Computed values

## a-SiO$_2$ (4.1 OH/nm²), reaction O-H* + HfCp(NMe2)3 → O-Hf(C5H5)(NMe2)2* + HNMe2 (HfCp(NMe2)3 = (cyclopentadienyl)tris(dimethylamido)hafnium) at a full inhibitor layer of acetic acid (bound by AcOH + OH* → C2H3O2* + H2O; 3.4 per nm²), less one molecule per cell,, supercell area of 1.45 nm²
r2SCAN+rVV10 results
remark: not checked against measurements; from a constrained structure, not a true saddle; one patch of a glass that a learned potential made; the slab has a lower form
E$_{TS}$ − E(separated reactants): -0.47 eV
activation energy E$_a$ referenced to the adsorbed state: 0.45 eV
ΔE$_{TS}$ = E$_{TS}$(with inhibitor) − E$_{TS}$(without inhibitor), best site on each surface: 1.12 eV

## amorphous MoO$_3$ slab with a surface OH density of 4.1 per nm², modeling the native oxide on molybdenum, MoO2Cl2 adsorbed on a full inhibitor layer of aniline (bound by aniline + OH* → C6H6N* + H2O; 2.7 per nm²), supercell area of 1.46 nm²
rev-vdW-DF2//r2SCAN+rVV10 results
remark: not checked against measurements; one patch of a glass that a learned potential made
adsorption energy for molecular (undissociated) adsorption, negative if favourable: -0.67 eV

## t-HfO$_2$ (100) slab in vacuum (P42/nmc, 8 cation layers), Miller indices referred to a 3.6 × 3.6 × 5.2 Å cell, 1 HF adsorbed per 37 Å² surface cell on each side
r2SCAN+rVV10 results
remark: the same calculation in HSE06 missed its lab check; it may have no barrier to the lower form; sensitive to the arrangement of H; only metastable; the k-mesh can miss a band edge
ionisation energy I from bulk E$_v$ (mean of top and bottom faces): 7.62 eV

## gas-phase protolysis Mo(CH2CHCH2)Cp(CO)2 + N2H4 → Mo(CH2CHCH2)(NH2NH)(CO)2 + CpH
r2SCAN-D4//ωB97X-D3(BJ) results
remark: the same calculation in ωB97M-V missed its lab check on transition metals' reaction enthalpies
ΔH of reaction at 298 K: 116.2 kJ/mol

## one Xe atom on free-standing monolayer h-BN with a ten-atom hole (two fused rings) whose 8 rim atoms each carry one H, the relaxed defect's two sides differ, and one is called the upper
HSE06-D3(BJ) on r2SCAN+rVV10 geometries results
remark: r2SCAN+rVV10 missed its lab check on the few such cases measured
adsorption energy (in its physisorption well on the upper side, negative if bound): -0.191 eV
adsorption energy (in its physisorption well on the way out below, negative if bound): -0.168 eV

## bare Mo(110) surface, MoCl5 adsorbed on a full inhibitor layer of butylamine (bound by BuNH2 → C4H10N* + ½ H2; 5.9 per nm²), less one molecule per cell,, supercell area of 1.54 nm²
transition-state theory on optB88-vdW//r2SCAN+rVV10 results
remark: not checked against measurements; it binds more strongly between the inhibitors; the adsorbed precursor is ionized, so this holds only at about one per cell; with estimated vibrations
Arrhenius parameter E$_a$ of molecular desorption at 400 °C: 1.69 eV
250 °C rate constant for desorption as the intact molecule, as log10(k/s⁻¹): 0.6
400 °C rate constant for desorption as the intact molecule, as log10(k/s⁻¹): 4.2
550 °C rate constant for desorption as the intact molecule, as log10(k/s⁻¹): 6.5

## AlN, substitutional oxygen impurity at the nitrogen site, charge state -1
r2SCAN results
remark: such values missed their lab check, which had only other elements
initial-state shift in Al 2p core-electron binding energy (ΔCEBE) from its perfect-crystal value, for a single atom 1.7 Å from the defect center: -0.44 eV
ΔE$_B$(Al 2p) relative to the perfect crystal (initial state, mean of 2 atoms 1.8 Å from the defect centre): -0.24 eV
initial-state Al 2p BE shift vs. pristine bulk (one atom at 2.8 Å from the defect center, lower-valued of 2 distinct environments there): -0.98 eV
initial-state ΔE$_B$(Al 2p) w.r.t. perfect crystal (avg. of 2 atoms at r = 2.8 Å from defect center, higher-valued of 2 site types at this r): -0.38 eV
initial-state shift in Al 2p core-electron binding energy (ΔCEBE) from its perfect-crystal value, for a single atom 3.0 Å from the defect center: -0.46 eV
initial-state shift in Al 2p core-electron binding energy (ΔCEBE) from its perfect-crystal value, for a single atom 4.4 Å from the defect center: -0.56 eV

## wurtzite AlN with Sc on 25% of the cation sites, (0001) film at -2% biaxial strain, one quasi-random Al36Sc12N48 cell, single domain
r2SCAN+rVV10 results
remark: not checked against measurements
piezoelectric charge constant d$_{33}$,f of a clamped film, perpendicular to the film plane: 5.49 pm/V